When NaC2O2 [P21/c] is calculated with r2SCAN, the density is 2.17 g/cm³, the energy above competing phases is 265 meV/atom and the cohesive energy is 5.47 eV/atom.
When B2CrHLiO6 [P-1] is calculated with r2SCAN+U, the volume is 7.5 Å³ per atom.